compound	space group	functional	result
NbNi9Ga2	P4/mmm	r2SCAN meta-GGA	unscreened Drude plasma energy 2.51 eV; smallest principal value of unscreened ħω_p 2.24 eV; position of the lowest plasmon resonance 17.29 eV; plasmonic quality factor −ε1/ε2 at 633 nm 0.33; αs (opaque sample) 35 %; visible light transmittance of a 10 nm film 17 %
Y3Mg4	I4/mmm	r2SCAN meta-GGA	unscreened Drude plasma energy 3.96 eV; smallest principal value of unscreened ħω_p 3.09 eV; position of the lowest plasmon resonance 11.44 eV; plasmonic quality factor −ε1/ε2 at 633 nm 0.42; αs (opaque sample) 38 %; visible light transmittance of a 10 nm film 29 %
Pt12ZnSb3	P4/mmm, tetragonal	r2SCAN meta-GGA	unscreened Drude plasma energy 2.53 eV; smallest principal value of unscreened ħω_p 1.97 eV; position of the lowest plasmon resonance 22.63 eV; αs (opaque sample) 44 %; visible light transmittance of a 10 nm film 10 %; spectral width of the hyperbolic regime 0.00 eV
Ca2Rh4GaGe3	P-4m2	r2SCAN meta-GGA	unscreened Drude plasma energy 4.16 eV; smallest principal value of unscreened ħω_p 3.32 eV; position of the lowest plasmon resonance 13.93 eV; plasmonic quality factor −ε1/ε2 at 633 nm 0.48; αs (opaque sample) 37 %; visible light transmittance of a 10 nm film 32 %